Computed values

compound, system, theory, S 3p share of the orbital emptied by vertical ionization [%], O 2p share of the orbital emptied by vertical ionization [%], H 1s share of the orbital emptied by vertical ionization [%], root-mean-square radius of the orbital emptied by vertical ionization [Å]
gaseous Hf(OMe)4(SMe2), name: (dimethyl sulfide)tetramethoxohafnium, ωB97M-V//ωB97X-D3(BJ), 49, 33, 11, 2.4